When ZnSn₃S₄ [#160] is calculated with r2SCAN+rVV10, the atomic volume is 25.6 Å^3/atom.